DFT results

1. WReSe2Te2 (P3m1): PBE electronic density of states near the Fermi level (within about 0.2 eV) 0.504 states/eV per atom
2. CsCl-type CaTl: revPBE electronic density of states near the Fermi level (within about 0.2 eV) 0.529 states/eV per atom, mean Fermi velocity ⟨v_F⟩ 9.116 10⁵ m/s, Drude plasma energy ħω_p averaged over directions 6.331 eV, bulk resistivity × MFP, directional mean 11.87 10⁻¹⁶ Ω m²
3. hafnium zirconium tin telluride (HfZrSn₂Te₈), 2D form: LDA electronic density of states near the Fermi level (within about 0.2 eV) 0.353 states/eV per atom
4. AgCu₂Sn intermetallic (Pm): LDA electronic density of states near the Fermi level (within about 0.2 eV) 0.240 states/eV per atom
5. AuGa2 (I4/mcm): r2SCAN electronic density of states near the Fermi level (within about 0.2 eV) 0.329 states/eV per atom
6. W4Mo (I4/m): WC electronic density of states near the Fermi level (within about 0.2 eV) 0.493 states/eV per atom
7. LiInB₂Si₂ (P-3m1), under an applied pressure of 3 GPa: PBE electronic density of states near the Fermi level (within about 0.2 eV) 0.225 states/eV per atom
8. SnSi3C2Ge2 (P3m1): PBEsol electronic density of states near the Fermi level (within about 0.2 eV) 0.133 states/eV per atom